Simulation summary

a-SiO2 with a surface OH coverage of 4.1 per nm², (2,4-dimethylpentadienyl)(ethylcyclopentadienyl)ruthenium adsorbed on a full inhibitor layer of bis(dimethylamino)dimethylsilane (bound by SiMe2(NMe2)2 + H* → SiC4H12N* + C2H7N; 2.1 per nm²), less one molecule per cell,, surface cell area 1.45 nm² / r²SCAN+rVV10 (remark: one patch of a glass that a learned potential made; the reference layer relaxed to a lower form; the slab has a lower form) / shortest H–O distance between the molecule and the surface (H in the molecule, O in the surface) 2.44 angstrom / height of the precursor's Ru relative to the undisturbed layer's topmost non-H atom 0.8 angstrom / net Bader charge on the adsorbed molecule 0.01 e